Computed values

Calculations on Li substituting for Ca (site 2 of 2) in Ca3As2P (space group P-62m) (1 in 18) with r2SCAN yield a cell parameter a of 7.758 angstrom, a lattice constant c of 5.838 angstrom, a ⟨d⟩ from the doped site to its 6 NNs of 2.977 angstrom and a volume change per atom of -0.755 %. Calculations on La substituting for W in δ-WN (space group P-6m2) (25% La) with optPBE-vdW yield an electronic density of states near the Fermi level (within about 0.4 eV) of 0.354 states/eV per atom. With PBEsol, we obtain for MoPd<sub>7</sub> (space group I4/mmm) (remark: without LO-TO splitting) a highest phonon wavenumber at q = 0 (without LO–TO splitting) of 222 cm^-1. With optB88-vdW, we obtain for Ru<sub>3</sub>Rh (space group Imm2) an electronic density of states near the Fermi level (within about 0.2 eV) of 0.907 states/eV per atom and an average band velocity magnitude at E<sub>F</sub> of 5.200 10⁵ m/s. With HSE06, we obtain for the (001) facet of lanthanum monoxide (LaO) (space group I-43m) (film thickness 11.1 Å) an electronic density of states near the Fermi level (within about 0.2 eV) of 0.387 states/eV per atom. With r2SCAN+D3(BJ), we obtain for a two-dimensional structure of TiMo<sub>2</sub>S<sub>3</sub>Se<sub>3</sub> (space group Cm) (1 layer thick) (remark: doubtful) a CBM depth below vacuum of 5.71 eV. Calculations on the (11-20) facet of Sn<sub>2</sub>Ge<sub>3</sub>SeTe<sub>4</sub> (space group R3m) (film thickness 4.3 Å) with HSE06 yield an ionization energy of 5.14 eV. With vdW-DF3-opt1, we obtain for the (110) facet of lead hexafluorozirconate (PbZrF<sub>6</sub>) (space group Cmme) (film thickness 15.6 Å) a calculated energy gap of 5.17 eV. Calculations on Mn<sub>3</sub>P (space group Cmcm) with PBEsol+DMFT (remark: not the ground state) yield a largest long-lived d-shell local moment in the paramagnetic state of 3.098 Bohr magnetons and a largest instantaneous d-shell magnetic moment of 3.369 Bohr magnetons. Calculations on the (100) facet of PdAuAgIn (space group I-4m2) (film thickness 10.4 Å) with optPBE-vdW yield a calculated energy gap of 0.00 eV. With r2SCAN, we obtain for the (110) surface of IrGaGe2 (space group Cmcm) (7.1 Å film) a calculated energy gap of 0.00 eV. With r2SCAN, we obtain for the (100) facet of FeRhCu<sub>2</sub> (space group I-4m2) (film thickness 5.5 Å) a mean nearest-neighbour distance of 2.537 angstrom, a vertical distance between the film's topmost and bottommost nuclei of 3.757 angstrom and a minimum nearest-neighbour distance of 2.515 angstrom.